Computed values

intermetallic Rh₄NiAuZn₆ in I4/mmm by MACE-MPA-0 (machine-learned potential) => bulk modulus 149 GPa
W₂N₃I₃ in Pm by r2SCAN+rVV10 => formation energy -0.23 eV per atom